DFT results

- alpha-aluminum oxide, Si(Al)-Cl(O) complex, charge-state-specific ground-state geometry: r2SCAN (remark: not checked against measurements) relaxation volume (charge 0) 19.1 Å³, slope of the formation energy with tensile biaxial strain in the (001) plane (charge 0) -516 meV/%, slope of the formation energy with tensile strain under uniaxial stress along [100] (charge 0, minimum over orientations) -214 meV/%, slope of the formation energy with tensile strain under uniaxial stress along [100] (charge 0, maximum over orientations) -154 meV/%
- baddeleyite-type hafnia, W(Hf)-Mg(Hf) complex, charge-state-specific ground-state geometry: r2SCAN (remark: not checked against measurements) relaxation volume (charge -1, Fermi level at the valence band top) -3.3 Å³, relaxation volume (charge -1, Fermi level at the conduction band bottom) -4.2 Å³
- wurtzite AlN (P63mc), Sc on Al's site next to a vacancy of N, in its lowest form at each charge: DD-r²SCAN (remark: not checked against measurements) relaxation volume (charge +1, Fermi level at the valence band top) 4.6 Å³, relaxation volume (charge +1, Fermi level at the conduction band bottom) 11.6 Å³, slope of the formation energy with tensile biaxial strain in the (001) plane (charge +1, Fermi level at the valence band top) -56 meV/%, slope of the formation energy with tensile strain under uniaxial stress along [100] (charge +1, Fermi level at the valence band top, minimum over orientations) -30 meV/%, slope of the formation energy with tensile strain under uniaxial stress along [100] (charge +1, Fermi level at the valence band top, maximum over orientations) 1 meV/%
- 4H-silicon carbide, H(i)-Sc(Si) complex, charge-state-specific ground-state geometry: HSE06 (remark: not checked against measurements) relaxation volume (charge 0) 10.9 Å³, slope of the formation energy with tensile biaxial strain in the (001) plane (charge 0) -328 meV/%, slope of the formation energy with tensile strain under uniaxial stress along [100] (charge 0, minimum over orientations) -140 meV/%, slope of the formation energy with tensile strain under uniaxial stress along [100] (charge 0, maximum over orientations) -125 meV/%